First-principles data

An O atom (bonded to C, and to 2 Zn of the surface) of intact adsorbed acetic acid on fluorinated wurtzite ZnO(10-10), with 11.9 F per nm² (coverage 0.75 per nm²) was studied in r2SCAN ΔSCF on r2SCAN+rVV10 geometries (remark: not checked against measurements; the surface is metastable, as it has a lower form), where its O 1s core-level shift (CLS) from the line of O bound to C in gas-phase AcOH equals 0.59 eV, its ΔBE_initial(O 1s) vs. O bonded to C in AcOH(g) equals 2.43 eV and its final-state term of ΔBE(O 1s) vs. gas-phase AcOH (reference O bonded to C) equals -1.84 eV. An O atom (neighbours Ga at 1.85 Å (which has 5 O), In at 2.09 Å (5 O), In at 2.12 Å (4 O); 2.53 Å from the defect) at an O vacancy holding one H (charge +1; as H on metal; the missing O was bonded to 2 In, 1 Ga and 1 Zn; nearest metals In at 2.0 Å, In at 2.1 Å, Ga at 2.7 Å, Zn at 2.9 Å and Zn at 3.0 Å) in amorphous In-Ga-Zn-O (In:Ga:Zn = 3:2:1) was studied in LAK ΔSCF on r2SCAN geometries (remark: not checked against measurements; a learned potential made the glass; without the cell's charged background, about 0.2 eV higher per unit of positive charge), where its ΔBE(O 1s) relative to the O mean in the defect-free film equals -0.24 eV. Within r2SCAN ΔSCF, the O atom (of those within 4 Å) whose 1s level changes most at an O vacancy (charge 0) in amorphous In-Ga-Zn-O (In:Ga:Zn = 2:1:2) (remark: not checked against measurements; a learned potential made the glass; some sites may ionize in a larger cell; some sites include a lasting rearrangement of the glass) is found to have a mean O 1s binding-energy shift of the 3 sites coordinated by 1 In and 2 Ga, referenced to the mean for O in the defect-free film of 0.05 eV. Within HSE06 ΔSCF on r2SCAN+rVV10 geometries, an O atom (in CHO2; bonded to C, and to Si of the surface) of the adsorbed product of the step NH2* + HCOOH → O2CH* + NH3 on β-Si3N4(10-10) termination carrying 4.5 NH2 + 4.5 NH per nm² (coverage 0.76 per nm²) (remark: not checked against measurements; the product may have lower forms) is found to have an O 1s core-level shift (CLS) from the line of O bound to C in gas-phase HCOOH of -1.67 eV. Within LAK ΔSCF on r2SCAN geometries, an O atom (bonded to 2 Mo at 1.97 to 2.08 Å and 1 La at 2.21 Å; bonded to the added La; 1.3 Å outside the electrode's outer plane) at La on Mo's site (1.6 Å into the amorphous SiO2 from the electrode's outer plane) in a stack of Mo(110)/amorphous SiO2/Mo(110) with an excess of 1.8 O atoms nm⁻² (remark: atoms' shifts narrowly missed their lab check; one small model of the interface; the stack has a lower, rebuilt form; includes a wider rearrangement of the stack; atoms move off their sites) is found to have an EB(O 1s, with defect) − EB(O 1s, same atom without defect) of -0.09 eV. Within HSE06 ΔSCF on r2SCAN geometries, an O atom (neighbours Ga at 1.86 Å (which has 3 O), In at 2.06 Å (5 O), In at 2.11 Å (5 O); 2.39 Å from the defect) at an O vacancy (charge 0; the missing O was bonded to 2 In and 1 Ga; nearest metals Ga at 1.6 Å, In at 1.9 Å, In at 2.6 Å, Ga at 3.1 Å and In at 3.6 Å) in amorphous oxide of In and Ga in the atomic ratio 2:1 (remark: not checked against measurements; a learned potential made the glass) is found to have a ΔBE(O 1s) relative to the O mean in the defect-free film of -0.26 eV. Within HSE06 ΔSCF, an O atom (bonded to 3 Zr at 1.97 to 2.60 Å; 1.5 Å from the defect's centre; 2.1 Å into the amorphous ZrO2 from the interface) at an O vacancy (charge 0; 2.8 Å into the amorphous ZrO2 from the interface) in a stack of amorphous ZrO2/amorphous SiO2 heterostructure (remark: atoms' shifts narrowly missed their lab check; one small model of the interface; includes a wider rearrangement of the stack; atoms move off their sites) is found to have an EB(O 1s, with defect) − EB(O 1s, same atom without defect) of -0.59 eV. Within HSE06 ΔSCF on r2SCAN geometries, an O atom (of a hydroxyl; neighbours Ga at 1.85 Å (which has 5 O), Ga at 2.01 Å (6 O); H at 1.003 Å; 1.0 Å from the defect) at interstitial H (charge -1; as a hydroxyl; nearest metals Ga at 2.4 Å, Ga at 2.5 Å, Ga at 2.7 Å, Ga at 3.3 Å and Ga at 3.3 Å) in amorphous Ga2O3 (remark: a learned potential made the glass; metals trap two of the electrons; includes a lasting rearrangement of the glass; without the cell's charged background, about 0.2 eV higher per unit of positive charge) is found to have a ΔBE(O 1s) relative to the O mean in the defect-free film of 0.38 eV. Within PBEsol ΔSCF on r2SCAN+rVV10 geometries, an O atom (in C12H10Co2O6; bonded to C; 2.8 Å above the adsorbate-free surface's top heavy atom) of reacted dicobalt hexacarbonyl tert-butylacetylene (rearranged) on bare AlN(10-10) surface (coverage 0.59 per nm²) (remark: not checked against measurements; other products may be lower; less sure, as electrons probably drifted into a level that the hole pulls down) is found to have a core-level O 1s binding-energy shift (relative to O bonded to C in gaseous CCTBA) of -1.33 eV. An O atom (in ClMoO2; bonded to Mo; one of 2 alike) of the adsorbed product of the step C-H* + MoO2Cl2 → C-MoO2Cl* + HCl on diamond(111) slab whose top C atoms each bear a single H (coverage 1.14 per nm²) was studied in PBEsol ΔSCF on r2SCAN+rVV10 geometries (remark: not checked against measurements; the product may have lower forms; less sure, as electrons probably drifted into a level that the hole pulls down), where its O 1s core-level shift (CLS) from the line of O bound to Mo in gas-phase MoO2Cl2 equals -3.27 eV. Within r2SCAN ΔSCF, an O atom (bonded to 1 Ti at 1.98 Å and 2 Hf at 2.12 Å; 2.4 Å from the defect's centre; 1.9 Å into the monoclinic HfO2(010) from the electrode's outer plane) at an O vacancy (4.1 Å into the monoclinic HfO2(010) from the electrode's outer plane) in a stack of monoclinic HfO2(010) between TiN(001) electrodes with 7.5 more O per nm² (remark: atoms' shifts narrowly missed their lab check; one small model of the interface; includes a wider rearrangement of the stack; atoms move off their sites; the defect has rebonded away from its first site; a lower structure may be missing; the shift's zero is unsure by a few tenths of an eV) is found to have a ΔBE(O 1s) vs. the defect-free m-HfO2(010) mean at 3–5.5 Å from the metal of -0.19 eV. An O atom (bonded to 1 H at 0.99 Å and 2 Al at 1.79 to 1.83 Å; bonded to the added H; 3.7 Å into the amorphous Al2O3 from the interface) at interstitial H (charge +1; 4.5 Å into the amorphous Al2O3 from the interface) in a stack of amorphous-Al2O3/β-Ga2O3(-201) stack was studied in HSE06 ΔSCF (remark: atoms' shifts narrowly missed their lab check; one small model of the interface; the glass has partly ordered; includes a wider rearrangement of the stack), where its EB(O 1s, with defect) − EB(O 1s, same atom without defect) equals 1.44 eV. Within r2SCAN ΔSCF, an O atom (neighbours Zn at 1.91 Å (which has 4 O), Zn at 1.92 Å (4 O), Zn at 1.92 Å (4 O), Zn at 2.10 Å (4 O); 2.66 Å from the defect) at an O vacancy with one H 2.9 Å away (charge -1; as H on metal; the missing O was bonded to 4 Zn; the metals nearest to the vacant site are Zn at 1.5 Å, Zn at 1.6 Å, Zn at 1.8 Å, Zn at 2.3 Å and Zn at 3.2 Å) in amorphous In-Zn oxide (In:Zn = 1:2) (remark: not checked against measurements; a learned potential made the glass; it may ionize in a larger cell; metals trap two of the electrons, and in HSE06 such forms are almost never as stable as charge +1; without the cell's charged background, about 0.2 eV higher per unit of positive charge) is found to have a ΔBE(O 1s) relative to the O mean in the defect-free film of -0.29 eV. An O atom (bonded to 1 H at 0.97 Å, 1 Si at 1.68 Å and 1 Al at 2.01 Å; bonded to the added H; 0.5 Å into the amorphous SiO2 from the interface) at an O vacancy with added 2 H (charge +4; 1.4 Å into the amorphous Al2O3 from the interface) in a stack of amorphous Al2O3 on amorphous SiO2 was studied in PBEsol ΔSCF on HSE06 geometries (remark: atoms' shifts narrowly missed their lab check; one small model of the interface; includes a wider rearrangement of the stack; an unsure alignment; the passivant doesn't stay bonded at the defect; includes this model's interface dipole), where its core-level shift (CLS) of O 1s from its mean binding energy inside the pristine (defect-free) amorphous Al2O3 equals 3.90 eV, its O 1s initial-state shift with respect to the average binding energy in the interior of the amorphous Al2O3 without the defect equals 3.30 eV and its final-state shift ΔEFS(O 1s) vs. the mean line inside a-Al2O3 without the defect equals 0.60 eV. An O atom (neighbours In at 2.10 Å (which has 6 O), In at 2.11 Å (5 O), In at 2.14 Å (6 O); 2.56 Å from the defect) at an O vacancy holding two H (charge 0; as two H on metals; the missing O was bonded to 3 In; nearest metals In at 2.0 Å, In at 2.3 Å, In at 2.5 Å, Zn at 2.9 Å and In at 3.4 Å) in amorphous oxide of In and Zn in the atomic ratio 5:1 was studied in LAK ΔSCF on r2SCAN geometries (remark: not checked against measurements; a learned potential made the glass), where its ΔBE(O 1s) relative to the O mean in the defect-free film equals -0.84 eV. Within r2SCAN ΔSCF, an O atom (neighbours Zn at 2.02 Å (which has 5 O), In at 2.17 Å (5 O), In at 2.18 Å (5 O), Zn at 2.29 Å (4 O); 2.66 Å from the defect) at an O vacancy (charge 0; the missing O was bonded to 2 In and 2 Zn; nearest metals In at 1.7 Å, In at 2.0 Å, Zn at 2.1 Å, Zn at 2.5 Å and In at 3.6 Å) in amorphous oxide of In and Zn in the atomic ratio 1:1 (remark: not checked against measurements; a learned potential made the glass) is found to have a ΔBE(O 1s) relative to the O mean in the defect-free film of -0.06 eV. Ta in an interstitial position (Ta_{i}) in monoclinic HfO2 (space group P2_1/c, No. 14) (charge +3, atom: O with 3 Hf at 2.18 to 2.24 Å, 1 Ta at 2.25 Å and 1 O at 2.62 Å, 2.3 Å from the defect) was studied in r2SCAN ΔSCF (remark: such values missed their lab check; the ground state's spin is unsure), where its O 1s binding energy shift with respect to the corresponding site in the pristine bulk equals 0.81 eV, its O 1s XPS chemical shift vs. the mean of all oxygen sites in the defect-free crystal equals 1.06 eV, its initial-state term of ΔEB(O 1s) (defective minus perfect crystal, same site) equals 0.98 eV and its final-state relaxation contribution to the O 1s BE shift from the perfect-lattice value at the same site equals -0.17 eV. Within HSE06 ΔSCF, an O atom (bonded to 1 Si at 1.62 Å and 2 Hf at 2.19 to 2.23 Å; 2.3 Å from the defect's centre; at the interface) at an O vacancy (charge +1; spin moment 1 μB; 0.7 Å into the monoclinic HfO2 from the interface) in a stack of monoclinic HfO2(001) on amorphous SiO2 (remark: atoms' shifts narrowly missed their lab check; one small model of the interface; the mean of any spin-split line) is found to have an EB(O 1s, with defect) − EB(O 1s, same atom without defect) of 0.83 eV. The O atom (of those within 4 Å) whose 1s level changes most at an O vacancy holding one H (charge +1) in amorphous In-Ga-Zn-O (In:Ga:Zn = 5:1:3) was studied in r2SCAN ΔSCF (remark: not checked against measurements; a learned potential made the glass; without the cell's charged background, about 0.2 eV higher per unit of positive charge; some sites aren't minima in HSE06; some sites include a lasting rearrangement of the glass), where its O 1s BE shift vs. the defect-free film's O mean (average of 18 sites) equals 0.08 eV, its lowest O 1s core-level shift among 18 sites, relative to the mean O 1s binding energy of the defect-free film equals -0.70 eV, its Eb(O 1s, highest of 18 sites) − Eb(O 1s, defect-free film mean) equals 0.58 eV and its mean O 1s binding-energy shift of the 4 sites coordinated by 3 In and 1 Zn, referenced to the mean for O in the defect-free film equals 0.04 eV. A random atom in amorphous oxide of Ga and Zn in the atomic ratio 5:1 (defect-free) was studied in HSE06 ΔSCF on r2SCAN geometries (remark: not checked against measurements; a learned potential made the glass), where its mean O 1s binding-energy shift of the 6 sites coordinated by 3 Ga and 1 Zn, referenced to the mean for O in the defect-free film equals 0.16 eV, its Zn 2p BE shift vs. the defect-free film's Zn mean (average of 16 sites) equals -0.06 eV, its lowest Zn 2p core-level shift among 16 sites, relative to the mean Zn 2p binding energy of the defect-free film equals -0.56 eV, its Eb(Zn 2p, highest of 16 sites) − Eb(Zn 2p, defect-free film mean) equals 0.35 eV, its site-to-site variation (1σ) in the Zn 2p core-level shift across 16 sites equals 0.24 eV and its mean Zn 2p binding energy of the 11 sites bound to 4 O minus that of all Zn atoms in the defect-free film equals -0.06 eV. An O atom (neighbours Ga at 1.88 Å (which has 4 O), Zn at 1.90 Å (3 O), Zn at 1.94 Å (4 O), Zn at 2.31 Å (5 O); 2.48 Å from the defect) at an O vacancy holding one H (charge +1; as H on metal; the missing O was bonded to 1 Ga and 2 Zn; nearest metals Ga at 1.7 Å, Zn at 2.0 Å, Zn at 2.1 Å, Ga at 3.0 Å and Zn at 3.4 Å) in amorphous oxide of Ga and Zn in the atomic ratio 1:2 was studied in r2SCAN ΔSCF (remark: not checked against measurements; a learned potential made the glass; without the cell's charged background, about 0.2 eV higher per unit of positive charge), where its ΔBE(O 1s) relative to the O mean in the defect-free film equals 0.32 eV. An O atom (bonded to 2 Si at 1.59 to 1.60 Å with an angle of 120°; 3.8 Å from the defect's centre; 4.0 Å into the amorphous Si2N2O from the interface) at an N vacancy (charge +1; 0.7 Å into the amorphous Si2N2O from the interface) in a stack of Si2N2O/Si(001) was studied in HSE06 ΔSCF (remark: atoms' shifts narrowly missed their lab check; one small model of the interface; atoms move off their sites), where its EB(O 1s, with defect) − EB(O 1s, same atom without defect) equals 0.42 eV. An O atom (bonded to 2 Si at 1.63 to 1.64 Å with an angle of 136°; 5.8 Å from the defect's centre; 1.5 Å into the amorphous SiO2 from the SiO2/HfO2 interface nearest the channel's lower face) at interstitial H (charge +1; 0.2 Å into the amorphous SiO2 from the SiO2/HfO2 interface nearest the channel's lower face) in a stack of HfO2 on Si(110) with an interfacial SiO2 layer was studied in PBEsol ΔSCF on HSE06 geometries (remark: atoms' shifts narrowly missed their lab check; one small model of the interface), where its EB(O 1s, with defect) − EB(O 1s, same atom without defect) equals 0.08 eV, its initial-state O 1s binding energy shift relative to the same atom in the defect-free structure equals 0.10 eV and its final-state contribution to the O 1s core-level shift relative to the same atom without the defect equals -0.02 eV. Within PBEsol ΔSCF on r2SCAN+rVV10 geometries, an O atom (in C4H10AlO; bonded to C and Al, and to Cu of the surface) of the adsorbed product of the step AlMe2(OiPr) → AlMe(OiPr)* + Me* on bare Cu(111) surface (coverage 1.14 per nm²) (remark: not checked against measurements; the product may have lower forms) is found to have a core-level O 1s binding-energy shift (relative to O bonded to C and Al in gaseous AlMe2(OiPr), after adding the adsorbate-free surface's work function) of -0.82 eV.